hydroxylated α-Al<sub>2</sub>O<sub>3</sub>(0001) with a bridging OH density of 15.3 nm⁻², band of the antisymmetric C-H stretch of CH2 bonded to C and Zn (mixed with the antisymmetric C-H stretch of CH3 bonded to C; one mode per cell) at the reacting site after the step O-SiMe3* + ZnEt2 → O-ZnEt* + SiMe3Et (earlier: SiMe3(NMe2) binds at O-H and loses NMe2 as HNMe2), 1.4 nm² cell; rev-vdW-DF2 (remark: the product may have lower forms); mean length of the stretching bonds 1.104 Å
β-Si3N4(0001) with 6.0 NH2 and 6.0 NH per nm², band of the symmetric C-H stretch of CH2 bonded to two C (mixed with the C-H stretch of CH2 bonded to two C; one mode per cell) at the reacting site after the step Ru(chd)(CO)3 → Ru(chd)(CO)2* + CO (chd = 1,3-cyclohexadiene), 1.5 nm² cell; r2SCAN+rVV10 (remark: the product may have lower forms); mean length of the stretching bonds 1.100 Å; Cartesian force constant between the bond's two atoms (along the bond) 27.8 eV/Å²
hydroxylated (101) face of α-cristobalite SiO<sub>2</sub> with 4.9 OH nm⁻² present as single silanols, band of the O-H stretch of weakly hydrogen-bonded OH bonded to Hf and Si (one mode per cell) at the reacting site after the step Hf-O-H* + TiCl4 → Hf-O-TiCl3* + HCl (earlier: HfCl4 binds at O-H and loses Cl as HCl, then H2O replaces the grafted group's Cl with OH, releasing HCl (three times)), 1.6 nm² cell; r2SCAN+rVV10 (remark: the product may have lower forms); mean length of the stretching bonds 0.979 Å; Cartesian force constant between the bond's two atoms (along the bond) 42.8 eV/Å²; hydrogen-bond length from H to O 2.28 Å
hydroxylated (-111) face of monoclinic-phase HfO<sub>2</sub> with singly coordinated OH at 2.3 nm⁻² and bridging OH at 2.3 nm⁻², band of the antisymmetric Hf-O stretch of O bonded to three Hf and Mo (mixed with the Mo-O stretch of O bonded to three Hf and Mo; the highest in wavenumber of 3 such; one mode per cell) at the reacting site after the step O-MoF5* + H2O → O-MoF4(OH)* + HF (earlier: MoF6 binds at O-H and loses F as HF), 1.3 nm² cell; r2SCAN+rVV10 (remark: other bonds also changed, which the equation doesn't show; the product may have lower forms); mean length of the stretching bonds 2.268 Å; Cartesian force constant between the bond's two atoms (along the bond) 1.1 eV/Å²
Mo(110)-(2×1)-O surface, 0.5 ML O in threefold hollows, band of the symmetric Mo-S stretch of SH bonded to three Mo (one mode per cell) at the reacting site after the step H2S → SH* + H* (H2S dissociates at a bond to H), 1.1 nm² cell; rev-vdW-DF2 (remark: the product may have lower forms); mean length of the stretching bonds 2.507 Å
uncovered (0001) face of ruthenium, band of the Mo-Cl stretch of Cl bonded to Mo (mixed with the Ru-O stretch of O bonded to Mo and Ru; one mode per cell) at the reacting site before the step MoO2Cl* → MoO2* + Cl* (earlier: MoO2Cl2 dissociates at its bond to Cl), 1.0 nm² cell; rev-vdW-DF2; mean length of the stretching bonds 2.269 Å
uncovered (111) face of rhodium, band of the antisymmetric Rh-O stretch of O bonded to C and three Rh (mixed with the skeletal bend at Rh bonded to O and 9 Rh; 2 modes per cell) at the reacting site before the step OMe* → O* + CH3* (earlier: OMe is adsorbed alone), 1.0 nm² cell; GGA-PBEsol; mean length of the stretching bonds 2.117 Å
otherwise clean silicon(001)-2×1 with a top layer of germanium, band of the symmetric Si-H stretch of SiH2 bonded to two Ge (one mode per cell) at the reacting site before the step SiH2* → SiH* + H* (bridging neighbouring atoms of two dimers in one row (Ge and Ge)), 2.4 nm² cell; rev-vdW-DF2; mean length of the stretching bonds 1.505 Å